| Crystal | Symmetry | System | Theory | Result |
|---|---|---|---|---|
| WSeS/Mo0.5W0.5S2 vdW heterojunction | - | - | HSE06 with r2SCAN's spin-orbit shift | computed lower sheet's gap 2.05 eV; computed upper sheet's gap 1.90 eV |
| BiScHf2O8 | P2 | partner: Ag(001) | r2SCAN+rVV10 | work of adhesion to Ag(001) by r2SCAN+rVV10 1.71 J/m²; wetting ratio with Ag(001) by r2SCAN+rVV10 0.67 |